{"formula": "amorphous multicomponent oxide with In, Ga and Zn cations in a mole ratio of 2:1:1", "case": "O atom (of a hydroxyl; neighbours In at 2.24 Å (which has 5 O), In at 2.29 Å (6 O), In at 2.31 Å (5 O); H at 0.986 Å; 0.99 Å from the defect) at an O vacancy holding two H (charge +2; as one H on metal and a hydroxyl; the missing O was bonded to 1 In, 1 Ga and 1 Zn; nearest metals Ga at 1.8 Å, Zn at 2.1 Å, In at 2.1 Å, Ga at 3.0 Å and Zn at 3.6 Å)", "xc": "r²SCAN", "remark": "such values missed their lab check; a learned potential made the glass; includes a lasting rearrangement of the glass", "NQCC C_Q for ¹⁷O [MHz]": -4.65, "electric field gradient asymmetry parameter": 0.52}
{"formula": "InGaZnO4 in the amorphous phase", "case": "O atom (bonded to 1 In, 1 Ga and 2 Zn; 3.08 Å from the defect) at interstitial H (charge +1; as a hydroxyl; nearest metals Zn at 2.3 Å, Ga at 2.5 Å, Zn at 2.6 Å, Ga at 2.7 Å and Zn at 3.4 Å)", "xc": "LAK on r2SCAN geometries", "remark": "such values missed their lab check; a learned potential made the glass", "NQCC C_Q for ¹⁷O [MHz]": -2.72}
{"formula": "amorphous In-Ga-Zn oxide (In:Ga:Zn = 2:1:2)", "case": "O atom (bonded to 3 In and 1 Ga at 2.08 to 2.25 Å), defect-free, quenched sample 3", "xc": "LAK on r2SCAN geometries", "remark": "such values missed their lab check; a learned potential made the glass", "NQCC C_Q for ¹⁷O [MHz]": 1.76}
{"formula": "amorphous multicomponent oxide with In, Ga and Zn cations in a mole ratio of 3:1:1", "case": "O atom (bonded to 2 In and 1 Ga; 3.94 Å from the defect) at interstitial H (charge +1; as a hydroxyl; nearest metals In at 2.6 Å, Zn at 2.7 Å, In at 2.7 Å, Ga at 2.7 Å and In at 2.8 Å)", "xc": "r²SCAN", "remark": "such values missed their lab check; a learned potential made the glass", "NQCC C_Q for ¹⁷O [MHz]": 5.29, "electric field gradient asymmetry parameter": 0.58}
{"formula": "amorphous multicomponent oxide with In, Ga and Zn cations in a mole ratio of 2:2:1", "case": "O atom (bonded to 2 In and 1 Ga; 3.63 Å from the defect) at interstitial H (charge -1; as a hydroxyl; nearest metals In at 2.6 Å, Ga at 2.7 Å, In at 2.8 Å, In at 2.9 Å and In at 2.9 Å)", "xc": "LAK on r2SCAN geometries", "remark": "such values missed their lab check; a learned potential made the glass; the structure isn't a minimum in HSE06; metals trap two of the electrons, and in HSE06 such forms are almost never as stable as charge +1; includes a lasting rearrangement of the glass", "NQCC C_Q for ¹⁷O [MHz]": 5.07}
{"formula": "amorphous In-Ga-Zn oxide (In:Ga:Zn = 3:1:2)", "case": "O atom (of a hydroxyl; neighbours Zn at 1.94 Å (which has 4 O), In at 2.13 Å (4 O); H at 1.023 Å; 1.02 Å from the defect) at interstitial H (charge -1; as a hydroxyl; nearest metals Zn at 2.5 Å, Ga at 2.6 Å, Zn at 2.6 Å, Zn at 2.6 Å and In at 2.7 Å)", "xc": "LAK on r2SCAN geometries", "remark": "such values missed their lab check; a learned potential made the glass; it may ionize in a larger cell; metals trap two of the electrons, and in HSE06 such forms are almost never as stable as charge +1; includes a lasting rearrangement of the glass", "NQCC C_Q for ¹⁷O [MHz]": 5.31, "electric field gradient asymmetry parameter": 0.34}
{"formula": "amorphous multicomponent oxide with In, Ga and Zn cations in a mole ratio of 1:4:1", "case": "O atom (bonded to 1 In and 2 Ga; 3.92 Å from the defect) at an O vacancy (charge +2; the missing O was bonded to 3 Ga; nearest metals Ga at 2.0 Å, Ga at 2.1 Å, Ga at 2.2 Å, Ga at 2.9 Å and Ga at 3.5 Å)", "xc": "HSE06 on r2SCAN geometries", "remark": "such values missed their lab check; a learned potential made the glass; includes a lasting rearrangement of the glass", "NQCC C_Q for ¹⁷O [MHz]": 5.11}
{"formula": "amorphous multicomponent oxide with In, Ga and Zn cations in a mole ratio of 1:3:2", "case": "O atom (bonded to 1 Ga and 2 Zn; 2.89 Å from the defect) at an O vacancy (charge 0; the missing O was bonded to 2 In and 1 Ga; nearest metals Ga at 1.6 Å, In at 1.7 Å, In at 2.2 Å, Zn at 2.7 Å and Ga at 2.7 Å)", "xc": "r²SCAN", "remark": "such values missed their lab check; a learned potential made the glass", "NQCC C_Q for ¹⁷O [MHz]": 5.06, "electric field gradient asymmetry parameter": 0.67}
{"formula": "amorphous multicomponent oxide with In, Ga and Zn cations in a mole ratio of 1:2:1", "case": "O atom (bonded to 1 In, 1 Ga and 1 Zn; 1.69 Å from the defect) at interstitial H (charge -1; as a hydroxyl; nearest metals Zn at 2.3 Å, Zn at 2.4 Å, Ga at 2.5 Å, In at 2.7 Å and In at 3.0 Å)", "xc": "r²SCAN", "remark": "such values missed their lab check; a learned potential made the glass; metals trap two of the electrons, and in HSE06 such forms are almost never as stable as charge +1", "NQCC C_Q for ¹⁷O [MHz]": 5.51, "electric field gradient asymmetry parameter": 0.44}
{"formula": "amorphous Ga2O3", "case": "O atom (bonded to 3 Ga; to 4 Ga without the defect; 3.52 Å from the defect) at interstitial H (charge -1; as a hydroxyl; nearest metals Ga at 2.0 Å, Ga at 2.5 Å, Ga at 2.5 Å, Ga at 3.1 Å and Ga at 3.7 Å)", "xc": "LAK on r2SCAN geometries", "remark": "such values missed their lab check; a learned potential made the glass; metals trap two of the electrons, and in HSE06 such forms are almost never as stable as charge +1", "NQCC C_Q for ¹⁷O [MHz]": 3.74}
{"formula": "amorphous multicomponent oxide with In, Ga and Zn cations in a mole ratio of 4:2:3", "case": "O atom (bonded to 1 In, 1 Ga and 1 Zn; 2.30 Å from the defect) at interstitial H (charge +1; as a hydroxyl; nearest metals Zn at 2.5 Å, In at 2.6 Å, Ga at 2.6 Å, In at 3.3 Å and Ga at 3.4 Å)", "xc": "HSE06 on r2SCAN geometries", "remark": "such values missed their lab check; a learned potential made the glass; includes a lasting rearrangement of the glass", "NQCC C_Q for ¹⁷O [MHz]": 4.18}
{"formula": "amorphous Ga-Zn oxide (Ga:Zn = 5:1)", "case": "O atom (bonded to 2 Ga and 1 Zn at 1.86 to 1.95 Å), defect-free, quenched sample 1", "xc": "LAK on r2SCAN geometries", "remark": "such values missed their lab check; a learned potential made the glass", "NQCC C_Q for ¹⁷O [MHz]": 4.21}
{"formula": "amorphous multicomponent oxide with In, Ga and Zn cations in a mole ratio of 4:1:1", "case": "O atom (bonded to 4 In; 3.90 Å from the defect) at interstitial H (charge +1; as a hydroxyl; nearest metals In at 2.7 Å, In at 2.8 Å, In at 2.9 Å, In at 3.0 Å and In at 3.1 Å)", "xc": "LAK on r2SCAN geometries", "remark": "such values missed their lab check; a learned potential made the glass; includes a lasting rearrangement of the glass", "NQCC C_Q for ¹⁷O [MHz]": 2.69}
{"formula": "amorphous In-Ga-Zn oxide (In:Ga:Zn = 2:3:1)", "case": "O atom (bonded to 1 In, 1 Ga and 1 Zn at 1.87 to 2.08 Å), defect-free, quenched sample 2", "xc": "r2SCAN with semicore states", "remark": "such values missed their lab check; a learned potential made the glass", "NQCC C_Q for ¹⁷O [MHz]": 5.17}
{"formula": "amorphous In-Ga mixed oxide with a molar In-to-Ga ratio of 1:5", "case": "O atom (bonded to 3 Ga at 1.85 to 2.03 Å), non-defective cell, melt-quench realization 2", "xc": "HSE06 on r2SCAN geometries", "remark": "such values missed their lab check; a learned potential made the glass", "NQCC C_Q for ¹⁷O [MHz]": 5.76}
{"formula": "amorphous multicomponent oxide with In, Ga and Zn cations in a mole ratio of 5:1:3", "case": "O atom (bonded to 2 In, 1 Ga and 1 Zn; 3.04 Å from the defect) at an O vacancy holding one H (charge +1; as H on metal; the missing O was bonded to 2 In and 2 Zn; nearest metals Zn at 1.7 Å, In at 2.5 Å, In at 2.7 Å, Zn at 2.8 Å and Ga at 3.1 Å)", "xc": "HSE06 on r2SCAN geometries", "remark": "such values missed their lab check; a learned potential made the glass; includes a lasting rearrangement of the glass", "NQCC C_Q for ¹⁷O [MHz]": -3.48}